First-principles data

DFT (PBEsol) predicts that a triangular cluster of 15 Rh adatoms on the (111) surface of elemental rhodium in Fm-3m (non-reconstructed, single atomic layer continuing the substrate stacking, 6×6 surface unit cell, B-step terminated (triangular microfacets)) has an energy gain upon relaxation of 0.84 eV, a mean intra-island bond length of 2.604 Å and an average vertical distance above the clean terrace plane of 2.11 Å.